Calculated properties

## hydrogen interstitial near the interface between monoclinic ZrO$_{2}$(001) and amorphous SiO$_{2}$, distance to interface 1 = 1.5 Å, in a-SiO$_{2}$, CN(O) = 1 at q = +1, CN(Si) = 1 at q = -1
HISS results
remark: one site in one model; a metastable level in HSE06; includes a wider rearrangement of the stack; the H stays a proton, with its electrons on the stack's own atoms; the same calculation in HSE06 missed its lab check
CTL (0/-1) relative to the m-ZrO$_{2}$ VBM: 3.97 eV